| Compound | Case | Method | Remark | Result |
|---|---|---|---|---|
| interstitial O near SiO2 on Si-strained Si0.75Ge0.25(001) | 1.9 Å into the amorphous SiO2 from interface 1, bonded to 1 Ge + 2 Si at charge +1, bonded to 2 Si at charge -2 | HSE06 | one site in one model; one charge is only metastable; its depth differs with its charge; this method missed its lab check; includes rebonding | vertical charge transition level above the Si0.75Ge0.25 VBM (charge +1 → 0) 0.13 eV; E(q = 0, geometry of q = +1) − E(q = 0, relaxed geometry) 1.70 eV; ΔQ (+1/0) 14.0 amu^½ Å |
| V_Ge near the interface of HfO2-capped SiO2 on Si0.75Ge0.25(001) strained to Si | 7.3 Å into the Si0.75Ge0.25 from interface 4, the lower (001) face of Si0.75Ge0.25 against SiO2, at a site bonded to 1 Ge + 3 Si | HSE06 | one site in one model; one charge is only metastable; a nearby site is lower; a lower state of another sort isn't counted; the defect moves or rebonds away from this site; not converged with the cell's size; this method missed its lab check; includes rebonding | vertical charge transition level above the Si0.75Ge0.25 VBM (charge +1 → 0) 0.33 eV; E(q = 0, geometry of q = +1) − E(q = 0, relaxed geometry) 0.37 eV; vertical charge transition level above the Si0.75Ge0.25 VBM (charge 0 → +1) -0.23 eV; E(q = +1, geometry of q = 0) − E(q = +1, relaxed geometry) 0.19 eV; ΔQ (+1/0) 10.1 amu^½ Å |